r²SCAN predicts that SnGa3Pd [P2_1/m, No. 11] has a Drude plasma energy ħΩ_p of 5.82 eV, a Fermi-surface rms average of vF of 8.72 ×10⁵ m/s, a bulk resistivity × electron mean free path of 13.9 ×10⁻¹⁶ Ω m², a minimum plasma frequency of 4.62 eV, a largest intraband plasma frequency of 6.91 eV and a figure of merit ρλ along the optimal transport axis of 10.7 ×10⁻¹⁶ Ω m².
r2SCAN shifted to the HSE06 gap+SOC gives NbBiSr2O6 [Pn-3, No. 201] a direct contribution to the absorption coefficient at 589 nm of 0.00 per μm and a theoretical maximum power conversion efficiency of a 0.5 μm thick solar cell from direct absorption of 7.1 %.
r2SCAN+rVV10 predicts that β-GeS2 has an electron effective mass m* of 0.90 m0.
r²SCAN predicts that CuMg2Ca2 [Cmc2_1, No. 36] has a Drude plasma energy ħΩ_p of 3.81 eV, a Fermi-surface rms average of vF of 5.18 ×10⁵ m/s, a bulk resistivity × electron mean free path of 19.0 ×10⁻¹⁶ Ω m², a minimum plasma frequency of 3.03 eV, a largest intraband plasma frequency of 4.36 eV and a figure of merit ρλ along the optimal transport axis of 14.6 ×10⁻¹⁶ Ω m².
r²SCAN gives AlCr [Fd-3m, No. 227] an E_above_hull of 65 meV per atom, an E_coh of 3.71 eV per atom and a ρ of 4.76 g/cm^3.
r²SCAN gives V2CuSe4 [Fd-3m, No. 227] a reflectivity (450 nm) of 32 %, a reflectivity (550 nm) of 29 %, a reflectivity (633 nm) of 27 % and a reflectivity (650 nm) of 27 %.
r²SCAN gives Ga2Au3Ca3 [Cmcm, No. 63] a CIE 1976 lightness of 83, a CIE a* of -1, a b* coordinate in CIELAB colour space of 6 and a metric chroma C*ab of 6.
r²SCAN gives TmTb2Na3S6 [C2/m, No. 12] (remark: 4f levels left out) a calculated electronic band gap of 2.7 eV.
r2SCAN+rVV10 predicts that UIn2KCl8 [P2/m, No. 10] has a NN U–Cl separation of 2.51 Å, a NN In–Cl separation of 2.78 Å and a NN K–Cl separation of 3.10 Å.
r²SCAN predicts that Ni7Al [Fm-3m] has an orbital-resolved DOS at EF for Ni 3d (eV⁻¹ per Ni atom) of 1.04 and an orbital-resolved DOS at EF for Al 3p (eV⁻¹ per Al atom) of 0.17.
r²SCAN predicts that Nb2TaGe6 [C222, No. 21] has a Drude plasma energy ħΩ_p of 3.54 eV, a Fermi-surface rms average of vF of 4.05 ×10⁵ m/s, a bulk resistivity × electron mean free path of 17.7 ×10⁻¹⁶ Ω m², a minimum plasma frequency of 3.37 eV, a largest intraband plasma frequency of 3.75 eV and a figure of merit ρλ along the optimal transport axis of 16.5 ×10⁻¹⁶ Ω m².
r²SCAN predicts that SnGaBaH [P3m1, No. 156] has a mean Bader charge on barium atoms of 1.32 e, a mean Bader charge on gallium atoms of 0.03 e, a mean Bader charge on tin atoms of -0.78 e and a mean Bader charge on hydrogen atoms of -0.57 e.
r²SCAN predicts that Cu4TeSeS2 [I-4, No. 82] has a reflectivity (450 nm) of 16 %, a reflectivity (550 nm) of 73 %, a reflectivity (633 nm) of 82 % and a reflectivity (650 nm) of 83 %.
r²SCAN gives Li3Mn2TiS6 [C2/m] a net magnetic moment μ of 0.0 μ_B/atom.
r2SCAN+rVV10 gives C2H18MgN2O12S2 [P-1, No. 2] an effective mass of holes at an angle of 6° to [110] of 14 m0 and an effective mass of holes at an angle of 9° to [1−10] of 23 m0.
r²SCAN predicts that NbNi2Ru [P4/mmm] has a volume magnetization μ0M of 0.13 T and a spin polarization at EF of -58 %.
r2SCAN shifted to the HSE06 gap predicts that PdKRb2F6 [I4/m, No. 87] has a static index of refraction (electronic only) of 1.53, an optical dielectric constant of 2.35, an index of refraction at 589 nm of 1.55, a static electronic birefringence of 0.014, a birefringence Δn at 589 nm of 0.007 and an Abbe number of 36.
r2SCAN shifted to the HSE06 gap gives InMn2AgS4 [I-42m, No. 121] a static index of refraction (electronic only) of 2.38, an optical dielectric constant of 5.67, an index of refraction at 589 nm of 2.55, a static electronic birefringence of 0.012, a birefringence Δn at 589 nm of 0.006 and a direct optical absorption onset E_onset at 1 μm⁻¹ of 2.72 eV.
r2SCAN+rVV10 shifted to the HSE06 gap gives PaBrCl3 [C2/m] a static index of refraction (electronic only) of 1.93, an optical dielectric constant of 3.71, an index of refraction at 589 nm of 1.97, a static electronic birefringence of 0.077, a birefringence Δn at 589 nm of 0.087 and an Abbe number of 31.
r2SCAN+U predicts that Mn3Cr2Ti(PO4)6 [P1] has an E_above_hull of 89 meV per atom and a ρ of 3.46 g/cm^3.
When TiO2 (anatase, I41/amd) is measured, the refractive index is 2.554 (at 589 nm). When TiO2 (rutile, P42/mnm) is measured, the electronic permittivity is 7.37 (weighted mean over directions) and the size of the birefringence is 0.279 (single crystal, at 650 nm). r2SCAN shifted to the HSE06 gap predicts that TiO2 [C2/m, No. 12] has a static index of refraction (electronic only) of 2.35, an optical dielectric constant of 5.51, an index of refraction at 589 nm of 2.45, a static electronic birefringence of 0.240, a birefringence Δn at 589 nm of 0.261 and an Abbe number of 18.
r2SCAN+rVV10 predicts that IrNbSe4 [Pmn2_1, No. 31] has a hole DOS effective mass of 2.3 m0, a Nv at 300 K of 9e+19 per cm³ and an energy spacing of the two uppermost valence bands of 0.00 eV.
r²SCAN predicts that PtPd4Ni4 [I4/mmm, No. 139] has a DOS(EF) (with SOC) of 1.19 per eV per atom.
r2SCAN+rVV10 predicts that RbAgHgCl4 [P21/m] has a volume per atom of 28 Å³ per atom.
r2SCAN+SOC predicts that ThCdBr6 [R-3, No. 148] has a SOC-induced valence-band spin splitting of 0.00 meV, a spin-splitting coefficient αVB of 0.00 eV Å, a conduction band spin-splitting energy of 0.00 meV and a spin-splitting coefficient α for conduction electrons of 0.00 eV Å.
r²SCAN predicts that Pt3Mg [Cmmm, No. 65] has an imaginary part of the interband dielectric function at 0.5 eV of 81, an imaginary part of the interband dielectric function at 0.75 eV of 49, an imaginary part of the interband dielectric function at 1 eV of 30, an imaginary part of the interband dielectric function at 1.25 eV of 21, an imaginary part of the interband dielectric function at 1.5 eV of 17 and an imaginary part of the interband dielectric function at 2 eV of 14.
r²SCAN gives NpO2(IO3) [Pna21] an E_above_hull of 2 meV per atom, an E_coh of 4.64 eV per atom, a ρ of 6.30 g/cm^3 and a formation energy E_f calculated with spin–orbit coupling (SOC) of -1.813 eV per atom.
r²SCAN predicts that ZrTiCo4 [F-43m] has an orbital-resolved DOS at EF for Zr 4d (eV⁻¹ per Zr atom) of 0.56, an orbital-resolved DOS at EF for Ti 3d (eV⁻¹ per Ti atom) of 0.74 and an orbital-resolved DOS at EF for Co 3d (eV⁻¹ per Co atom) of 0.46.
r2SCAN+rVV10 shifted to the HSE06 gap predicts that ScPSe2S2 [P-1, No. 2] has a calculated absorption edge offset above Eg of 0.11 eV, a direct optical absorption onset E_onset at 10 μm⁻¹ of 3.08 eV, a direct contribution to the absorption coefficient at 589 nm of 0.00 per μm and a theoretical maximum power conversion efficiency of a 0.5 μm thick solar cell from direct absorption of 14.1 %.
r²SCAN predicts that tin-119 Mössbauer spectra of SnPdBiO6 [P-31c, No. 163] has a Sn isomer shift relative to CaSnO3 or SnO2 of 0.28 mm/s, a ΔEQ(Sn) of -0.41 mm/s, a Vzz(Sn) of 4.92 ×10²¹ V/m² and an asymmetry parameter of the electric field gradient at Sn of 0.00.
r²SCAN gives Ga8Co4Sr [I4/mmm, No. 139] a magnitude of the Co quadrupole coupling constant of 18.0 MHz and a Co NQR frequency ν_NQR (highest line) of 3.76 MHz.
r2SCAN+rVV10 predicts that C26H24MnN6O2S2 [P-1, No. 2] has an electron effective mass m* of 5.70 m0.